Relaxed structures from a DFT study of Bi on Cd's site in CdTe (F-43m)

They can include metastable forms, forms that only their symmetry keeps from distorting, and reference structures, such as a clean host or a free molecule. Many lattices were held, and may come from another functional. Learned potentials proposed many of the starting structures, and made any amorphous part.

A supercell with the defect (1 Bi, 107 Cd and 108 Te atoms, charge +1), relaxed in r2SCAN:
216
Lattice="0 0 19.6721 0 19.6724 0 -19.6724 0 0" pbc="T T T"
Cd -6.572 0.014 0.003
Cd 0 0.025 0
Cd -16.387 3.279 -0.001
Cd -9.836 3.279 0
Cd -3.286 3.279 0
Cd -13.099 6.542 0.003
Cd 0 6.534 0
Cd -16.332 9.775 0.039
Cd -9.837 9.829 -0.001
Bi -19.665 13.108 0.004
Cd -13.091 13.115 0
Cd -6.583 13.115 0
Cd -9.837 16.401 0
Cd -3.34 16.455 0.047
Te -18.031 1.645 1.642
Te -11.47 1.645 1.644
Te -4.922 1.642 1.639
Te -14.751 4.916 1.64
Te -8.203 4.913 1.644
Te -1.642 4.913 1.642
Te -18.033 8.183 1.639
Te -11.474 8.194 1.64
Te -14.739 11.476 1.639
Te -8.203 11.473 1.642
Te -11.47 14.756 1.642
Te -4.937 14.755 1.641
Te -8.2 18.037 1.639
Te -1.64 18.052 1.641
Te -4.94 8.175 1.652
Te -1.757 11.367 1.748
Te -17.925 14.87 1.747
Te -14.732 18.055 1.652
Cd -16.39 0.016 3.282
Cd -9.836 0.005 3.283
Cd -3.292 0.017 3.29
Cd -13.112 3.28 3.283
Cd -6.562 3.278 3.283
Cd -0.001 3.279 3.285
Cd -16.383 6.545 3.289
Cd -3.283 6.542 3.282
Cd -9.838 6.554 3.283
Cd -19.634 9.776 3.339
Cd -13.102 9.826 3.289
Cd -6.574 9.833 3.282
Cd -16.332 13.077 3.339
Cd -9.837 13.115 3.285
Cd -3.347 13.16 3.346
Cd -13.1 16.398 3.283
Cd -6.574 16.406 3.29
Cd -0.044 16.46 3.344
Te -14.75 1.643 4.922
Te -8.197 1.64 4.921
Te -1.639 1.642 4.922
Te -18.033 4.916 4.921
Te -11.475 4.918 4.921
Te -4.922 4.914 4.922
Te -14.753 8.195 4.919
Te -8.2 8.193 4.922
Te -1.651 8.176 4.938
Te -18.033 11.476 4.932
Te -11.474 11.475 4.921
Te -4.94 11.463 4.94
Te -14.734 14.766 4.939
Te -8.2 14.754 4.922
Te -1.64 14.755 4.936
Te -11.472 18.037 4.922
Te -4.92 18.034 4.92
Te -18.02 18.055 4.94
Cd -13.112 0.004 6.561
Cd -6.561 0.004 6.561
Cd -0.004 0.017 6.574
Cd -16.389 3.28 6.56
Cd -9.837 3.279 6.56
Cd -3.284 3.278 6.562
Cd -19.669 6.542 6.573
Cd -13.112 6.554 6.561
Cd -6.561 6.554 6.56
Cd -16.383 9.826 6.57
Cd -9.838 9.832 6.561
Cd -3.283 9.832 6.573
Cd -13.099 13.112 6.573
Cd -6.575 13.118 6.574
Cd 0 13.115 6.581
Cd -16.39 16.397 6.572
Cd -9.836 16.398 6.562
Cd -3.291 16.406 6.573
Te -18.028 1.645 8.202
Te -11.474 1.64 8.198
Te -4.92 1.639 8.198
Te -14.752 4.918 8.197
Te -8.197 4.917 8.198
Te -1.644 4.913 8.202
Te -18.033 8.194 8.199
Te -11.475 8.194 8.197
Te -4.922 8.193 8.2
Te -14.751 11.475 8.199
Te -8.203 11.47 8.202
Te -1.641 11.473 8.202
Te -18.031 14.756 8.202
Te -11.47 14.759 8.202
Te -4.922 14.754 8.199
Te -14.75 18.037 8.2
Te -8.197 18.035 8.198
Te -1.64 18.037 8.199
Cd -16.39 0.005 9.836
Cd -9.836 0.003 9.836
Cd -3.284 0.003 9.836
Cd -13.113 3.279 9.836
Cd -6.56 3.279 9.836
Cd 0 3.278 9.836
Cd -16.389 6.554 9.834
Cd -9.837 6.555 9.836
Cd -3.284 6.553 9.837
Cd -13.112 9.832 9.834
Cd -6.562 9.832 9.836
Cd -0.001 9.829 9.835
Cd -16.387 13.116 9.835
Cd -9.836 13.115 9.836
Cd -3.286 13.115 9.835
Cd -13.111 16.399 9.837
Cd -6.561 16.398 9.836
Cd 0 16.401 9.835
Te -14.752 1.64 11.475
Te -8.197 1.639 11.475
Te -1.643 1.643 11.472
Te -18.028 4.913 11.47
Te -11.474 4.917 11.475
Te -4.92 4.917 11.476
Te -14.751 8.193 11.472
Te -8.197 8.194 11.475
Te -1.639 8.193 11.473
Te -18.031 11.473 11.469
Te -11.47 11.471 11.469
Te -4.922 11.476 11.473
Te -14.75 14.754 11.473
Te -8.2 14.758 11.472
Te -1.641 14.756 11.47
Te -18.033 18.037 11.473
Te -11.474 18.035 11.475
Te -4.92 18.035 11.474
Cd -19.669 0.014 13.101
Cd -13.111 0.004 13.111
Cd -6.56 0.002 13.112
Cd -16.389 3.278 13.11
Cd -9.836 3.278 13.112
Cd -3.284 3.278 13.111
Cd -0.004 6.541 13.098
Cd -13.112 6.554 13.111
Cd -6.561 6.554 13.111
Cd -16.39 9.833 13.099
Cd -9.836 9.832 13.11
Cd -3.291 9.824 13.098
Cd -13.098 13.118 13.098
Cd -6.572 13.112 13.101
Cd 0 13.115 13.089
Cd -16.382 16.406 13.098
Cd -9.836 16.398 13.111
Cd -3.281 16.396 13.101
Te -18.021 8.175 14.732
Te -14.732 11.463 14.732
Te -1.639 11.474 14.735
Te -18.031 14.754 14.735
Te -4.935 14.764 14.738
Te -1.649 18.05 14.738
Te -18.033 1.642 14.75
Te -11.474 1.639 14.752
Te -4.92 1.641 14.752
Te -14.75 4.914 14.75
Te -8.197 4.917 14.752
Te -1.64 4.915 14.75
Te -11.472 8.193 14.75
Te -4.92 8.195 14.753
Te -8.2 11.476 14.75
Te -11.473 14.755 14.75
Te -14.753 18.034 14.753
Te -8.198 18.035 14.752
Cd -0.045 9.769 16.326
Cd -3.34 13.068 16.333
Cd -16.326 13.159 16.326
Cd -19.626 16.454 16.333
Cd -16.382 0.017 16.381
Cd -9.836 0.004 16.389
Cd -3.281 0.014 16.391
Cd -13.111 3.278 16.388
Cd -6.561 3.279 16.388
Cd 0 3.279 16.387
Cd -16.39 6.542 16.39
Cd -3.291 6.542 16.381
Cd -9.836 6.553 16.388
Cd -13.1 9.833 16.39
Cd -6.574 9.824 16.381
Cd -9.837 13.115 16.386
Cd -13.1 16.406 16.381
Cd -6.571 16.396 16.391
Te -17.922 11.364 17.913
Te -1.74 14.855 17.932
Te -14.75 1.642 18.033
Te -8.2 1.643 18.029
Te -1.641 1.645 18.031
Te -18.031 4.913 18.031
Te -11.47 4.913 18.028
Te -4.922 4.915 18.032
Te -14.734 8.176 18.021
Te -8.2 8.193 18.033
Te -1.64 8.179 18.032
Te -11.47 11.473 18.031
Te -4.937 11.473 18.033
Te -14.737 14.755 18.032
Te -8.203 14.756 18.031
Te -11.473 18.037 18.032
Te -4.935 18.05 18.023
Te -18.031 18.052 18.032
Cd -3.346 9.77 19.628
Cd -16.327 16.46 19.628
Cd -13.098 0.017 19.669
Cd -6.575 6.541 19.668
